crystal & space group & system & functional & remark & result & experiment \\
\hline
Pr2CoSn4 & Amm2 & - & r2SCAN+rVV10 & 4f moments left out & maximum magnetic moment on an individual atom 1.01 μB; saturation magnetic polarisation Js 0.00 T; magnitude of the spin polarisation P at the Fermi energy 0.00 %; energy advantage of parallel spin alignment over the best alternative arrangement -5 meV per magnetic atom & - \\
ilmenite-type TiMnO₃ & - & ion: Cu, by: interstitial, directions: 1 & r2SCAN+U (on a learned potential's structures, which DFT didn't relax again where its forces were small, with any size correction from that potential's own relaxations) & - & migration energy Em of Cu_i along the easiest route 1.229 eV & - \\
(111)-oriented Ta₈BiLa₇O₈N₁₆ surface & Fmm2, #42 & - & DFT-r2SCAN & may be polar & E_surf 1.53 J m⁻² & - \\
CuRe₄Hf₅ & P4/mmm, #123 & - & DFT-r2SCAN & - & bulk elastic modulus 189 GPa & - \\
Zn₂₆PbS₂₇ & F4̄3m, #216 & - & r2SCANh & - & calculated energy gap 2.10 eV & - \\
Zr2TlN & P63/mmc & - & DFT-r2SCAN & - & magnetic moment per atom 0.00 μB/atom & - \\
Al₂Ag & Fm3̄m, #225 & - & DFT-r2SCAN & - & formation energy from the elements 0.00 eV atom⁻¹ & - \\
Zr₂CsI₉ & P2/c, #13 & - & r2SCAN+rVV10 & - & mean atomic volume 41.6 Å³/atom & - \\
double perovskite CoSr₂TeO₆ & - & - & r2SCAN+U & - & bulk elastic modulus 139 GPa & - \\
Al₂Ag₂SeS₃ & C2, #5 & - & r2SCAN+rVV10 & - & effective hole mass mh* along the direction of smallest mass 1.43 m_0; effective hole mass mh* along the direction of largest mass 2.35 m_0; magnitude of the exchange splitting of the valence band edge 0.00 eV; vertical energy spacing from the valence band edge to the next band below 0.46 eV & - \\
Co & Im-3m & (100) surface & DFT-r2SCAN & - & E_surf 2.68 J m⁻² & Co (phase not stated): mean surface energy 2.282 J/m² (high temperature, printed temperature unit doubtful) \\
(111)-oriented fcc Ru surface & - & - & the study of adsorption in the RPA (on RPBE's orbitals and structures) & - & RPA site-preference energy of CO (top minus best other site) -0.14 eV & - \\